First-principles data

AgHg₂GaTe₄ (I4̄2m, #121), -2.25% biaxial strain in the (001) plane / DFT (r2SCAN) / energy relative to the unstrained cell: 4.654 meV/atom / mean in-plane stress, positive in tension: -1.021 GPa
TiRhCu₂ (I4/mmm, #139), +3% uniaxial strain along [100], other dimensions held / MACE-MPA-0 (machine-learned potential) / energy relative to the unstrained cell: 8.973 meV/atom / uniaxial stress, positive in tension: 6.989 GPa
Fe₉Al₈In₄ (P1, #1), +1.5% biaxial strain in the (100) plane / SevenNet-l3i5 (machine-learned potential) / energy relative to the unstrained cell: 3.423 meV/atom / mean in-plane stress, positive in tension: 2.388 GPa
gray As (R-3m), -1.2% biaxial strain in the (0001) plane / PET-OMat-S+D3(BJ) (machine-learned potential) / energy relative to the unstrained cell: 2.237 meV/atom / mean in-plane stress, positive in tension: -1.440 GPa
wurtzite InN (P6₃mc, #186), +0.75% biaxial strain in the (0001) plane / SCAN / energy relative to the unstrained cell: 0.956 meV/atom / mean in-plane stress, positive in tension: 1.742 GPa
trigonal K₂GeF₆, +2.4% biaxial strain in the (0001) plane / DFT (PBEsol) / energy relative to the unstrained cell: 2.419 meV/atom / mean in-plane stress, positive in tension: 1.604 GPa
Ba₂LaTaO₆ (R3̄, #148), +1.5% uniaxial strain along [1-100], other dimensions held / MACE-MPA-0 (machine-learned potential) / energy relative to the unstrained cell: 1.898 meV/atom / uniaxial stress, positive in tension: 2.650 GPa
MgHg3S2Se2 (R3m), -1% biaxial strain in the (0001) plane / MACE-MPA-0 (machine-learned potential) / energy relative to the unstrained cell: 1.436 meV/atom / mean in-plane stress, positive in tension: -0.827 GPa
Bi₂TeI (R3̄m, #166), -1.6% biaxial strain in the (0001) plane / r2SCAN+D3(BJ) / energy relative to the unstrained cell: 3.334 meV/atom / mean in-plane stress, positive in tension: -0.879 GPa
RbKCl₂F₁₂ (R3̄, #148), +2% biaxial strain in the (11-20) plane / PET-OMat-S (machine-learned potential) / energy relative to the unstrained cell: 0.923 meV/atom / mean in-plane stress, positive in tension: 0.452 GPa
Nb₆Cr₅Ni (Immm, #71), -2.4% uniaxial strain along [001] / MACE-MPA-0 (machine-learned potential) / energy relative to the unstrained cell: 3.170 meV/atom / uniaxial stress, positive in tension: -2.854 GPa
Li5NBr2 (Immm), +1.5% biaxial strain in the (001) plane / DFT (PBEsol) / energy relative to the unstrained cell: 1.434 meV/atom / mean in-plane stress, positive in tension: 1.060 GPa
CaTi2O4-type MgAl₂O₄, +3.6% biaxial strain in the (001) plane, other dimensions held / rigid-ion Morse (force field) / energy relative to the unstrained cell: 35.07 meV/atom / mean in-plane stress, positive in tension: 16.67 GPa
NaHCl₂ (Pnnm, #58), +4.5% uniaxial strain along [010], other dimensions held / vdW-DF-cx / energy relative to the unstrained cell: 3.817 meV/atom / uniaxial stress, positive in tension: 1.255 GPa
Pd₇Al₃ (C2/m, #12), -2.4% biaxial strain in the (010) plane / SevenNet-l3i5 (machine-learned potential) / energy relative to the unstrained cell: 9.291 meV/atom / mean in-plane stress, positive in tension: -4.475 GPa
Pt5CuP (P4/mmm), +2.4% uniaxial strain along [100] / PET-MAD-S 1.6 (machine-learned potential) / energy relative to the unstrained cell: 4.277 meV/atom / uniaxial stress, positive in tension: 3.855 GPa
RuCo₂Ni₂Si₁₀ (R3m, #160), +2.4% uniaxial strain along [0001] / SevenNet-l3i5 (machine-learned potential) / energy relative to the unstrained cell: 2.143 meV/atom / uniaxial stress, positive in tension: 2.170 GPa
Zn6STe5 (P3m1), +1.5% biaxial strain in the (10-10) plane / DFT (PBEsol) / energy relative to the unstrained cell: 3.371 meV/atom / mean in-plane stress, positive in tension: 1.428 GPa
In₆AlSb₇ (R3m, #160), -0.75% uniaxial strain along [1-100] / DFT (PBEsol) / energy relative to the unstrained cell: 0.331 meV/atom / uniaxial stress, positive in tension: -0.424 GPa
BaCr₂O₅ (Pmmn, #59), +4.5% uniaxial strain along [001], other dimensions held / r2SCAN+rVV10 / energy relative to the unstrained cell: 5.397 meV/atom / uniaxial stress, positive in tension: 2.791 GPa
Nb₅B₆ (Cmmm, #65), +1% biaxial strain in the (001) plane, other dimensions held / MACE-MPA-0 (machine-learned potential) / energy relative to the unstrained cell: 5.123 meV/atom / mean in-plane stress, positive in tension: 7.333 GPa
In₂GaAlN₄ (Amm2, #38), +1% uniaxial strain along [100] / revTPSS / energy relative to the unstrained cell: 0.702 meV/atom / uniaxial stress, positive in tension: 1.905 GPa
pyrochlore-type Sc₂Si₂O₇, +2.25% shear strain between [001] and [110] / PET-OMat-S (machine-learned potential) / energy relative to the unstrained cell: 1.852 meV/atom / shear stress: 2.822 GPa
CoPtNi3Al5 (I4mm), -1.5% biaxial strain in the (001) plane / CHGNet 0.3.0 (machine-learned potential) / energy relative to the unstrained cell: 1.704 meV/atom / mean in-plane stress, positive in tension: -1.386 GPa